C₂₆H₃₆N₂O₂ (space group P-1, No. 2) by r2SCAN+rVV10 -> formation energy from the elements -0.15 eV atom⁻¹
BaYCuTeSe2 (space group Cmcm) by r2SCAN+rVV10 -> Ba 5p PDOS per atom integrated over occupied states 6.0, normalized first moment of the occupied Ba 5p projected density of states about the VBM -13.48 eV, Y 4d PDOS per atom integrated over occupied states 1.9, Cu 3d PDOS per atom integrated over occupied states 9.8, normalized first moment of the occupied Cu 3d projected density of states about the VBM -2.14 eV, Te 5s PDOS per atom integrated over occupied states 1.7